Computed values

Within SevenNet-0 (machine-learned potential), a (010)-oriented surface of orthorhombic iron ditelluride (18.8 Å thick) is found to have a surface energy of 0.6 J/m².

Within PET-OMAD-S+D3(BJ) (machine-learned potential), a (010)-oriented surface of ZnGeN2 (zinc germanium dinitride) (space group P21/c) (15.9 Å thick) is found to have a surface energy of 1.7 J/m².

A (100)-oriented surface of h-TiAl2 (7.9 Å thick) was studied in EAM (force field), where its surface energy equals 1.0 J/m².

Within DFT-PBE, a (001)-oriented surface of rutile (titanium(IV) oxide) (7.4 Å thick) is found to have a surface energy of 1.6 J/m². When TiO2 (rutile, P42/mnm) is measured, the mean surface energy is 2.2 J/m² (calorimetry).

A (110)-oriented surface of B1 muriate of potash (11.3 Å thick) was studied in SevenNet-0 (machine-learned potential), where its surface energy equals 0.3 J/m². In experiments on KCl (Fm-3m), the surface energy is 0.11 J/m² (298 K).

A (110)-oriented surface of WGeSi (space group I4mm) (4.6 Å thick) was studied in DFT-PBE (remark: doubtful: it includes the strain energy of another functional's geometry), where its surface energy equals 1.9 J/m².

Within DFT-PBE, a (001)-oriented surface of MoSi2-type Au2Al (space group I4/mmm) (4.4 Å thick) (remark: doubtful: it includes the strain energy of another functional's geometry) is found to have a surface energy of 0.9 J/m².

A (010)-oriented surface of PtNi2Al3 (space group Cmmm) (18.5 Å thick) was studied in DFT-PBEsol, where its surface energy equals 1.8 J/m².

Within BLYP, a (010)-oriented surface of CoAuSi2 (space group Pmn21) (11.0 Å thick) (remark: doubtful: it includes the strain energy of another functional's geometry) is found to have a surface energy of 0.6 J/m².

The (100) surface of InAl2PAs2 (space group I-4m2) (10.1 Å film) was studied in DFT-PBEsol, where its surface energy equals 0.8 J/m².

Within DFT-PBE, a (11-20)-oriented surface of In2GaAs3 (space group P3m1) (6.4 Å thick) is found to have a surface energy of 0.5 J/m².

Within MACE-MPA-0 (machine-learned potential), a (100)-oriented surface of HfTiGe2Si2 (space group C2) (6.5 Å thick) is found to have a surface energy of 1.5 J/m².